DFT results

r2SCAN-D4/SMD//B3LYP-D4 run on OH⁻-mediated Si–O bond scission in the SiO2 model cluster SiF3-OSi(OH)F2 in water, 3 added explicit waters, c(etchant) = 1 mol/L, along the associative path (remark: this method missed its lab check) finished: Gibbs energy barrier at 25 °C (largest rise from the reactants or any minimum reached first) = 54.0 kJ/mol, log10 of the Eyring rate per bond in s⁻¹ (25 °C, 1 mol/L of etchant) = 3.3
optB88-vdW//rev-vdW-DF2 run on the reaction ZrCp2* → Zr(Cp)* + (Cp)* on Si-terminated ZrSi2(021) (axes c < a < b) (remark: the same calculation in rev-vdW-DF2 missed its lab check; DFT didn't follow the whole path) finished: activation barrier from the adsorbed reactant = 1.24 eV